First-principles data

Cs2VOF4·H2O (C2/c, monoclinic)
functional: r2SCAN+U
μ_V: 0.74 μB